Calculated properties

At the PET-OMat-S (machine-learned potential) level, tetragonal PbSn3SSeTe2 (space group I4mm) shows a highest zone-centre vibration of the computed cell of 188.7 cm⁻¹.
At the r2SCAN+D4 level, a neutral Ga-on-P antisite (site 3 of 4) in InGa3P2As2 (space group R3m) (48-atom cell) (remark: doubtful: the moment doesn't fit the electron count, so bands are partly filled on this k-mesh) shows a net spin moment of the cell of 1.749 μB and a largest spin moment on one atom of 0.226 μB.